{"compound": "β-Si3N4(0001) with 6.0 OH and 6.0 NH per nm²", "system": "reaction O-[C4H12NSi]* + Hf(NMe2)4 → O-Hf(NMe2)3* + [C4H12NSi]NMe2 (Hf(NMe2)4 = tetrakis(dimethylamido)hafnium) at a full inhibitor layer of bis(dimethylamino)dimethylsilane (bound by SiMe2(NMe2)2 + H* → SiC4H12N* + C2H7N; 2.0 per nm²), 1.50 nm² cell", "method": "rev-vdW-DF2//r2SCAN+rVV10", "remark": "not checked against measurements; from a constrained structure, not a true saddle; the slab has a lower form", "E_TS − E(separated reactants) [eV]": 3.29, "E_a from the adsorbed state [eV]": 3.83}
{"compound": "W(110) (clean surface)", "system": "reaction HfCl4 → HfCl3* + Cl* at a full inhibitor layer of trimethylamine (bound by NMe3 → C3H8N* + ½ H2; 3.4 per nm²), less one molecule per cell,, 1.48 nm² surface unit cell", "method": "r2SCAN+rVV10", "remark": "not checked against measurements; the inhibitors move aside, over an unknown barrier", "E_TS − E(separated reactants) [eV]": -1.76, "shift of the transition-state energy by the inhibitor, inhibited less uninhibited surface, each at its best site [eV]": 1.26, "E(adsorbed products) − E(separated reactants) [eV]": -1.84}